Compound & Symmetry & Functional & Unscreened intraband plasma energy [eV] & Minimum unscreened plasma energy over polarizations [eV] & Lowest plasmon energy [eV] & Opaque-surface solar absorptance α_sol [%] & Light transmittance τ_v of a 10 nm layer [%] & Hyperbolic bandwidth [eV] \\
\hline
Sc₃Zr₂Si₃ & P6₃/mcm & r²SCAN & 2.85 & 2.49 & 16.20 & 50 & 25 & 0.00 \\